Calculated properties

formula  space group  case  method  remark  result
interstitial Ru in amorphous ZrSiO4  -  total charge +1, E_F halfway between the band edges, sample mean over cells with the metal at each cell's lowest-energy site  PBEsol on r²SCAN geometries  not checked against measurements; a learned potential made the glass  E_sol vs. bulk Ru 2.95 eV; E_sol vs. isolated Ru atom -4.82 eV
second intermediate in the aqueous cleavage of the Si-O bond of Si(OH)3-OB(OH)2 (a cluster model of borosilicate glass) by two HF  -  3 further explicit waters, etchant at 1 mol/L, its parts already together, associative path; at this point: adduct  B3LYP-D4/C-PCM  -  length of the Si–O bond to the leaving group 1.934 Å; new Si–F bond length 1.686 Å; angle of the new bond relative to the bond to the leaving group 179 deg
periclase (MgO)  -  complex of a Mg vacancy defect and Sc replacing Mg (Vac_Mg–Sc_Mg), charge +1, spin 1, about C2v symmetry, nucleus: O with 5 Mg at 2.04 to 2.08 Å, 3.04 Å from the atom with the most spin, mean of 2 alike  HSE06  HSE06, which gave the structure, may spread the hole too far  ¹⁷O HFC principal value A_ii (lowest in magnitude) 1.19 MHz; ¹⁷O HFC principal value A_ii (second largest in magnitude) 3.01 MHz; oxygen-17 hyperfine interaction tensor eigenvalue farthest from zero -23.2 MHz; core correction A_1c to the ¹⁷O Fermi-contact hyperfine coupling 7.77 MHz
alpha-cristobalite SiO2 (101) surface carrying 4.9 × 10¹⁴ single silanols/cm²  -  band of the Si-O stretch of OH bonded to Si (mixed with the bend of OH bonded to Si; motion of the slab's own bonds; 7 modes per cell) at the reacting site before the step O-SiMe3* + WF6 → O-WF5* + SiMe3F (earlier: SiMe3(NMe2) binds at O-H and loses NMe2 as HNMe2), in-plane cell area of 1.6 nm²  r²SCAN+rVV10  such values missed their lab check in r2SCAN+rVV10  intensity-weighted band centre (harmonic) 919 cm^-1; harmonic freq. (deuterated, H → D) 904 cm^-1
H diffusion along the Σ3 (111)[1-10] symmetric tilt grain boundary in fcc Al  -  -  PBEsol  the same calculation in r2SCAN missed its lab check  substitutional H energy relative to the most stable H site there 0.40 eV; relative energy of interstitial H, referenced to the most stable H state there 0.00 eV
amorphous In-Ga-Zn-O (In:Ga:Zn = 2:1:2)  -  Ga atom (bonded to 4 O at 1.85 to 1.92 Å), no defects, quench #7  HSE06 on r²SCAN geometries  such values missed their lab check; a learned potential made the glass  nuclear quadrupole coupling constant C_Q of ⁷¹Ga 9.5 MHz
additional F atom in a-WN  -  in one cell, at the most stable site, with nearby atoms W 2.22, W 2.25, W 2.26, N 2.48 Å away, without zero-point energy  r²SCAN  not checked against measurements; a cell of the glass isn't fully settled; a most stable site has a host atom moved to another place, and a lower one may have been missed; a learned potential made the glass  energy of solution per solute atom at the most favorable site with respect to gas-phase F2 -3.05 eV
amorphous In-Ga-Zn-O (In:Ga:Zn = 5:1:6)  -  O atom (neighbours Zn at 1.99 Å (which has 4 O), Zn at 2.00 Å (5 O), Zn at 2.02 Å (5 O), In at 2.09 Å (2 O); 3.21 Å from the defect) at an O vacancy holding one H (charge 0; as H on metal; the missing O was bonded to 2 In and 2 Zn; nearest metals In at 1.6 Å, In at 2.1 Å, Zn at 2.3 Å, Zn at 3.1 Å and Zn at 3.5 Å)  r²SCAN  a learned potential made the glass; it may ionize in a larger cell; this form is never the stable one in HSE06  s-orbital spin population in the atom's PAW sphere 0.005 electrons; n_p↑ − n_p↓ within the atomic PAW sphere 0.059 electrons
amorphous indium zinc oxide with an atomic In:Zn ratio of 1:3  -  nearest metal to an H on metal at an O vacancy holding one H (charge -1; with two electrons trapped on metals)  r²SCAN ΔSCF  not checked against measurements; a learned potential made the glass; most sites may ionize in a larger cell; some sites aren't minima in HSE06; some sites include a lasting rearrangement of the glass; most sites are probably less stable than at charge +1  1σ spread of the Zn 2p core-level binding-energy shift over 23 sites where that atom is Zn 0.22 eV
amorphous In-Ga-Zn-O (In:Ga:Zn = 3:2:1)  -  Ga atom (bonded to 4 O; 3.38 Å from the defect) at interstitial H (charge +1; as a hydroxyl; nearest metals Ga at 2.5 Å, In at 2.7 Å, Zn at 2.8 Å, Ga at 3.1 Å and In at 3.1 Å)  LAK on r²SCAN geometries  such values missed their lab check; a learned potential made the glass; includes a lasting rearrangement of the glass  nuclear quadrupole coupling constant C_Q of ⁷¹Ga -20.8 MHz
amorphous In-Zn oxide (In:Zn = 1:2)  -  O atom (bonded to 1 In and 3 Zn; 3.53 Å from the defect) (the lower in coupling of 2 such) at an O vacancy holding one H (charge +1; as H on metal; the missing O was bonded to 4 Zn; nearest metals Zn at 1.9 Å, Zn at 1.9 Å, Zn at 2.4 Å, Zn at 3.1 Å and Zn at 3.2 Å)  HSE06 on r²SCAN geometries  such values missed their lab check; a learned potential made the glass  oxygen-17 quadrupolar coupling C_Q -1.43 MHz
amorphous gallium zinc oxide with an atomic Ga:Zn ratio of 5:1  -  O atom (neighbours Ga at 1.82 Å (which has 4 O), Zn at 1.99 Å (5 O), Zn at 2.04 Å (6 O), Ga at 2.29 Å (5 O)), no defects, quench #3, broadening = 1 eV, energy calibrated to expt. ZnO peak  LAK with a full core hole on r²SCAN geometries  such values missed their lab check; a learned potential made the glass  E_onset (O K-edge, σ = 0.25 Mb) 531.92 eV; centre of gravity of the oxygen K-edge X-ray absorption spectrum over 528–548 eV 538.78 eV; O K-edge XANES peak energy (peak 1 of 2) 534.7 eV; energy of the 2nd of 2 peaks in the O K-edge XANES 541.1 eV
θ-Al2O3  C2/m  Si on Al's site, on the Al site with 4 O neighbours at a mean 1.77 Å, net spin 1 μB at charge 0 and 0 μB at charge -1  DD-r²SCAN  one charge is never the lowest (negative U); a lower electronic state was found; such values missed their lab check  PL band width W(0 K) for hole capture by the -1 state 0.93 eV
amorphous gallium zinc oxide with an atomic Ga:Zn ratio of 2:1  -  Zn atom (bonded to 5 O at 1.95 to 2.45 Å), no defects, quench #6  HSE06 on r²SCAN geometries  such values missed their lab check; a learned potential made the glass  ⁶⁷Zn quadrupole coupling constant (C_Q) 25.8 MHz
tetragonal SnZn2O4  P4122  Mo replacing Zn (Mo_Zn), substitutional site 4a, coordination number 6 with O ligands, mean bond length at the site 2.13 Å  HSE06  a lower state may be missing; less sure for a partly filled d or f shell; the host's gap may be too narrow  (3+/4+) defect level above the top of the valence band 0.60 eV; (3+/4+) defect level below the bottom of the conduction band 2.72 eV; (2+/3+) defect level above the top of the valence band 1.43 eV; (2+/3+) defect level below the bottom of the conduction band 1.89 eV; (+/2+) defect level above the top of the valence band 2.28 eV; (+/2+) defect level below the bottom of the conduction band 1.03 eV
reaction Hf(N(CH3)2)4(g) + 9/2 (CH3)3CNH2(g) → HfN(s) + CH3C(CH2)CH3(g) + 4 CH3NCH2(g) + 7/2 HCN(g) + 21/2 CH4(g)  -  -  optB88-vdW//rev-vdW-DF2  this method missed its lab check, putting depositions too far uphill  electronic energy of reaction 6.27 eV; free energy change of the reaction at 200 °C, 1 bar of each gas -4.61 eV; free energy change of the reaction at 300 °C, 1 bar of each gas -6.56 eV; free energy change of the reaction at 400 °C, 1 bar of each gas -8.50 eV
Ge(100)-(2×1), with one OH and one H on each dimer, and every OH on the same side of the row  -  Cl atom (in Cl3Si; bonded to Si; one of 3 alike) of reacted SiHCl3 (split into Cl3HOSi (with OH from the slab, with no bond to the surface) and H (on Ge)), coverage 0.78 per nm²  r²SCAN ΔSCF on r²SCAN+rVV10 geometries  not checked against measurements; other products may be lower  Cl 2p3/2 binding energy minus that of Cl bonded to Si in gaseous SiHCl3 -1.55 eV; Cl 2p3/2 CLS in the initial-state approximation, relative to Cl bonded to Si in isolated SiHCl3 molecules -0.29 eV; final-state contribution to the Cl 2p3/2 core-level shift relative to Cl bonded to Si in gas-phase SiHCl3 -1.26 eV
5-layer stack of InSe in AbbA BccB CaaC AbbA CaaC stacking  -  bottom-up stacking notation, uppercase anions  rev-vdW-DF2  not checked against measurements; sensitive to the choice of valence shells  vertical distance between the adjacent surface atomic planes of layers 1 and 2, counted from the bottom 3.011 Å; vertical distance between the adjacent surface atomic planes of layers 2 and 3, counted from the bottom 3.007 Å; vertical distance between the adjacent surface atomic planes of layers 3 and 4, counted from the bottom 3.006 Å; vertical distance between the adjacent surface atomic planes of layers 4 and 5, counted from the bottom 3.010 Å
a bilayer of ZrSSe (S-Zr-Se from the bottom) sliding from AbC AbC to AbC BcA stacking  -  sites lettered from the bottom, anions in capitals  r²SCAN+rVV10  -  lattice parameter fixed to that of the isolated monolayer 3.733 Å
clean AlAs(110)  -  band of the C-C stretch of CH3 bonded to C (mixed with the rock of CH3 bonded to C; the higher in wavenumber of 2 such; 2 modes per cell) at the reacting site after the step AsH2C(CH3)3(g) → AsHC(CH3)3* + H* (at two bonded surface atoms (bare Al and bare As)), in-plane cell area of 1.4 nm²  rev-vdW-DF2  the product may have lower forms  intensity-weighted band centre (harmonic) 1197 cm^-1
zinc-blende SiGe  F-43m  vacancy of Ge next to interstitial O, an ordered alloy, net spin 0 μB at charge 0 and 1 μB at charge -1, in a metastable form at charge -1  HSE06  -  offset ΔQ of the potential energy curve minima for charge states 0 and -1 3.17 amu^½ Å; maximum atomic displacement between charge states 0 and -1 0.21 Å
the reaction CH3OH* → CH3O* + H* on Ru(0001) precovered with 1.3 dmpd per nm²  -  1.59 nm² cell, dmpd: 2,4-dimethylpentadienyl  rev-vdW-DF2  -  d(O–H) at the transition state for the bond being cleaved 1.41 Å; ν_imag of the transition state (magnitude, slab frozen) 1020 cm^-1; q_ads(TS), net Bader charge -0.39 e; ΔZPE‡ (forward) -0.22 eV
zinc-blende ZnS  -  complex of H at an interstitial site and Ag replacing Zn (H_i–Ag_Zn), defect charge of 0  r²SCAN  such values missed their lab check, which had only other elements  defect-induced change in the 2p binding energy of one sulfur atom 2.4 Å from the center of the defect (initial-state model, relative to the perfect crystal) 0.86 eV; initial-state S 2p core-level shift (CLS) in binding energy vs. pristine bulk, mean over 3 atoms 2.7 Å from the defect centre -0.30 eV; initial-state Zn 2p core-level shift (CLS) in binding energy vs. pristine bulk, mean over 3 atoms 3.7 Å from the defect centre 0.21 eV; defect-induced change in the 2p binding energy of one zinc atom 3.9 Å from the center of the defect (initial-state model, relative to the perfect crystal) -0.08 eV; initial-state Zn 2p core-level shift (CLS) in binding energy vs. pristine bulk, mean over 3 atoms 4.1 Å from the defect centre -0.09 eV; initial-state S 2p core-level shift (CLS) in binding energy vs. pristine bulk, mean over 3 atoms 4.7 Å from the defect centre -0.03 eV
gaseous Ru(PhEt)  -  name: (ethylbenzene)ruthenium  G0W0@ωB97X-D3(BJ)//ωB97X-D3(BJ)  not checked against measurements  binding energy of occupied level 19, counted from the highest, with levels of like energy grouped 15.6 eV; binding energy of occupied level 20, counted from the highest, with levels of like energy grouped 17.0 eV; binding energy of occupied level 21, counted from the highest, with levels of like energy grouped 18.9 eV; binding energy of occupied level 22, counted from the highest, with levels of like energy grouped 19.6 eV; binding energy of occupied level 23, counted from the highest, with levels of like energy grouped 20.6 eV; binding energy of occupied level 24, counted from the highest, with levels of like energy grouped 23.2 eV